Simulation summary

[PBEsol] orthorhombic CaHg2Cd2S5 [Imm2]: transverse speed of sound in a polycrystal = 1.269 km/s, elastic Debye temperature = 145.0 K